First-principles data

Task: estimate the HSE06 ΔSCF on r2SCAN+rVV10 geometries result for a surface O atom (bonded to H and 2 Ti; donating an H bond to N; level with the adsorbate-free surface's top heavy atom) beside the adsorbed product of the step NH3 → NH2* + H* (NH3 dissociates at a bond to H) on bare rutile-phase TiO<sub>2</sub> (110) substrate (areal coverage of 0.87 per square nanometer) (remark: the product may have lower forms).
Answer: O 1s core ionization energy (relative to the vacuum level of the surface with no adsorbate, calibrated using one experimental peak) 536.98 eV and O 1s relative binding energy (substrate line set to zero) 0.84 eV

Task: estimate the r2SCAN ΔSCF on r2SCAN+rVV10 geometries result for a surface O atom (bonded to 2 Al; 4.9 Å below the adsorbate-free surface's top heavy atom) beside reacted ZrCp(NMe2)3 (turned into C11H24N3Zr (with H from the slab, on O)) on amorphous Al<sub>2</sub>O<sub>3</sub> with a surface OH density of 7.2 nm⁻² (areal coverage of 0.45 per square nanometer) (remark: its lab check passed, but had no case like this; one small patch, and a learned potential made the glass; the surface is metastable, as it has a lower form; other products may be lower).
Answer: O 1s core ionization energy (relative to the vacuum level of the surface with no adsorbate, calibrated using one experimental peak) 534.59 eV, O 1s relative binding energy (substrate line set to zero) -1.44 eV, O 1s core-level shift excluding final-state screening, relative to the same line of the substrate -1.33 eV and final-state component of the O 1s CLS (referenced to the substrate line) -0.11 eV

Q: What does PBEsol ΔSCF on r2SCAN+rVV10 geometries give for an O atom (in OH; bonded to H, and to Si of the surface; donating an H bond to N; one of 2 alike) of reacted H2O2 (split into 2 × OH (on Si)) on bare β-Si<sub>3</sub>N<sub>4</sub> (0001) surface (areal coverage of 0.67 per square nanometer) (remark: its lab check passed, but had no case like this; the surface is metastable, as it has a lower form; other products may be lower)?
A: The O 1s core ionization energy (relative to the vacuum level of the surface with no adsorbate, calibrated using one experimental peak) is 536.25 eV.

Task: estimate the HSE06 ΔSCF on r2SCAN+rVV10 geometries result for a surface O atom (bonded to 2 Hf, and to Si of the adsorbate; level with the adsorbate-free surface's top heavy atom) beside reacted SiCl4 (split into Cl3Si (on Hf and O) and Cl (on Hf)) on HfO<sub>2</sub>(001) (monoclinic, fluorinated, bridging F: 7.6 nm⁻²) (areal coverage of 0.95 per square nanometer) (remark: its lab check passed, but had no case like this; one of several forms of this termination; the surface is metastable, as it has a lower form; other products may be lower).
Answer: O 1s core ionization energy (relative to the vacuum level of the surface with no adsorbate, calibrated using one experimental peak) 537.69 eV and O 1s relative binding energy (substrate line set to zero) 1.21 eV

Task: estimate the PBEsol ΔSCF on r2SCAN+rVV10 geometries result for a surface O atom (bonded to 2 H and Zn; donating an H bond to Cl, donating an H bond to O; 0.6 Å above the adsorbate-free surface's top heavy atom) beside reacted HCl (split into Cl (on Zn) and H (on O)) on hydroxylated wurtzite ZnO(0001) with a bridging OH density of 5.6 × 10¹⁴ cm⁻² (areal coverage of 0.92 per square nanometer) (remark: its lab check passed, but had no case like this; the slab has an unscreened polarization field; the slab's own field lowers the top's lines by roughly 0.2 eV against the substrate's; other products may be lower).
Answer: O 1s core ionization energy (relative to the vacuum level of the surface with no adsorbate, calibrated using one experimental peak) 536.25 eV and O 1s relative binding energy (substrate line set to zero) 2.72 eV

Task: estimate the HSE06 ΔSCF on r2SCAN+rVV10 geometries result for a surface O atom (bonded to H and Si, and to Ru of the adsorbate; level with the adsorbate-free surface's top heavy atom) beside the adsorbed product of the step O-Ru(EtCp)* + O3 → O-Ru(EtCpO3)* (earlier: Ru(EtCp)(dmpd) binds at O-H and loses dmpd as Hdmpd; dmpd = 2,4-dimethylpentadienyl) on SiO<sub>2</sub>(101) (α-cristobalite, single SiOH: 4.9 nm⁻²) (areal coverage of 0.61 per square nanometer) (remark: its lab check passed, but had no case like this; the product may have lower forms).
Answer: O 1s core ionization energy (relative to the vacuum level of the surface with no adsorbate, calibrated using one experimental peak) 539.05 eV and O 1s relative binding energy (substrate line set to zero) 1.10 eV

Q: What does PBEsol ΔSCF on r2SCAN+rVV10 geometries give for an O atom (bonded to C, and to Cu of the surface) of intact adsorbed acetic acid on bare Cu(100) surface (areal coverage of 0.99 per square nanometer)?
A: The O 1s core-level binding energy relative to E<sub>F</sub> (calibrated against one experimental peak) is 532.30 eV.

Q: What does HSE06 ΔSCF on r2SCAN+rVV10 geometries give for an O atom (in C2H5O; bonded to C, and to C of the surface) of reacted EtOH (split into C2H5O (on C) and H (on C)) on clean diamond C(100)(2×1), symmetric-dimer reconstruction (areal coverage of 0.99 per square nanometer) (remark: other products may be lower)?
A: The O 1s core ionization energy (relative to the vacuum level of the surface with no adsorbate, calibrated using one experimental peak) is 537.85 eV.

Task: estimate the HSE06 ΔSCF on r2SCAN+rVV10 geometries result for an O atom (bonded to N and Ga of the surface; accepting an H bond from N) of reacted atomic O (turned into H2NO (with NH2 from the slab, on Ga)) on NH<sub>2</sub>/H-terminated GaN(10-10) (one NH<sub>2</sub> on each top-layer Ga, one H on each top-layer N) (areal coverage of 1.01 per square nanometer) (remark: its lab check passed, but had no case like this; other products may be lower).
Answer: O 1s core ionization energy (relative to the vacuum level of the surface with no adsorbate, calibrated using one experimental peak) 535.74 eV

Task: estimate the PBEsol ΔSCF on r2SCAN+rVV10 geometries result for a surface O atom (bonded to H and 2 Zn, and to Pt of the adsorbate; donating an H bond to O; 0.1 Å below the adsorbate-free surface's top heavy atom) beside intact adsorbed Pt(MeCp)Me3 on amorphous InGaZnO<sub>4</sub> with a surface OH density of 6.9 nm⁻² (areal coverage of 0.86 per square nanometer) (remark: its lab check passed, but had no case like this; one small patch, and a learned potential made the glass; the surface is metastable, as it has a lower form; partly dissociated, with a bond stretched by over 18%; a bond of the surface opens).
Answer: O 1s core ionization energy (relative to the vacuum level of the surface with no adsorbate, calibrated using one experimental peak) 536.32 eV and O 1s relative binding energy (substrate line set to zero) 1.68 eV

Task: estimate the RPBE ΔSCF on r2SCAN+rVV10 geometries result for an O atom (in ClMoO2; bonded to Mo, and to W of the surface) of reacted MoO2Cl2 (split into ClMoO2 (on W) and Cl (on W)) on p(2×1)-O/W(110) (0.5 ML, threefold hollow) (areal coverage of 0.88 per square nanometer) (remark: its lab check passed, but had no case like this; other products may be lower).
Answer: O 1s core-level binding energy relative to E<sub>F</sub> (calibrated against one experimental peak) 530.42 eV

Task: estimate the r2SCAN ΔSCF on r2SCAN+rVV10 geometries result for an O atom (bonded to C and Hf, and to Mo of the surface; one of 3 alike) of intact adsorbed Hf(OiPr)4 on bare Mo(110) (coverage 0.65 per nm²) (remark: its lab check passed, but had no case like this).
Answer: O 1s core-level binding energy relative to E<sub>F</sub> (calibrated against one experimental peak) 531.36 eV

Task: estimate the r2SCAN ΔSCF on r2SCAN+rVV10 geometries result for an O atom (bonded to H and C, and to Ru of the surface; donating an H bond to O) of intact adsorbed 2,2,6,6-tetramethyl-3,5-heptanedione (enol) on bare Ru(0001) surface (areal coverage of 0.63 per square nanometer) (remark: its lab check passed, but had no case like this).
Answer: O 1s core-level binding energy relative to E<sub>F</sub> (calibrated against one experimental peak) 531.98 eV

Q: What does PBEsol ΔSCF on r2SCAN+rVV10 geometries give for an O atom (bonded to C, and to Zr of the surface) of intact adsorbed acetone on clean m-ZrO<sub>2</sub>(-111) (areal coverage of 0.75 per square nanometer) (remark: its lab check passed, but had no case like this; a bond of the surface opens)?
A: The O 1s core ionization energy (relative to the vacuum level of the surface with no adsorbate, calibrated using one experimental peak) is 535.82 eV and the O 1s relative binding energy (substrate line set to zero) is 0.48 eV.

Q: What does PBEsol ΔSCF on r2SCAN+rVV10 geometries give for an O atom (in C2H3O2; bonded to C, and to Ga of the surface; one of 2 alike) of the adsorbed product of the step OH* + AcOH → OAc* + H2O on hydroxyl-terminated beta-Ga<sub>2</sub>O<sub>3</sub> (010) surface carrying 5.8 OH/nm² at terminal sites and 5.8 OH/nm² at bridging sites (areal coverage of 0.73 per square nanometer) (remark: its lab check passed, but had no case like this; the product may have lower forms)?
A: The O 1s core ionization energy (relative to the vacuum level of the surface with no adsorbate, calibrated using one experimental peak) is 537.04 eV and the O 1s relative binding energy (substrate line set to zero) is 1.27 eV.

Q: What does PBEsol ΔSCF on r2SCAN geometries give for an O atom (bonded to 1 Hf at 2.07 Å and 3 Ti at 2.09 to 2.34 Å; 2.9 Å from the defect's centre; 1.3 Å outside the electrode's outer plane that the polarization points towards) at Cl on N's site (0.9 Å into the electrode from the electrode's outer plane that the polarization points towards) in a stack of orthorhombic Hf<sub>0.5</sub>Zr<sub>0.5</sub>O<sub>2</sub> sandwiched between two TiN(111) electrodes with 5.6 extra O/nm² (remark: atoms' shifts narrowly missed their lab check; one small model of the interface; the oxide has a head-to-head domain wall; the oxide's binding energies are probably too high)?
A: The O 1s BE (vs. E<sub>F</sub>, calibrated to one measured line) is 531.41 eV.

Task: estimate the HSE06 ΔSCF on r2SCAN+rVV10 geometries result for a surface O atom (bonded to H and 3 Mg, and to Ti of the adsorbate; 0.2 Å above the adsorbate-free surface's top heavy atom; one of 2 alike) beside the adsorbed product of the step O-H* + TiCl4 → O-TiCl3* + HCl on (111) facet of MgO, hydroxylated to 13.1 bridging OH per nm² (areal coverage of 1.09 per square nanometer) (remark: its lab check passed, but had no case like this; the product may have lower forms).
Answer: O 1s core ionization energy (relative to the vacuum level of the surface with no adsorbate, calibrated using one experimental peak) 534.36 eV and O 1s relative binding energy (substrate line set to zero) 2.28 eV

Task: estimate the HSE06 ΔSCF on r2SCAN+rVV10 geometries result for a surface O atom (bonded to 3 Cu, and to Si of the adsorbate; level with the adsorbate-free surface's top heavy atom) beside reacted SiH2Cl2 (split into ClH2Si (on Cu and O) and Cl (on Cu)) on bare Cu2O(111) (coverage 0.81 per nm²) (remark: its lab check passed, but had no case like this; another termination may be more stable; the surface is metastable, as it has a lower form; includes a rearrangement of the slab; other products may be lower).
Answer: O 1s core ionization energy (relative to the vacuum level of the surface with no adsorbate, calibrated using one experimental peak) 537.24 eV and O 1s relative binding energy (substrate line set to zero) 1.57 eV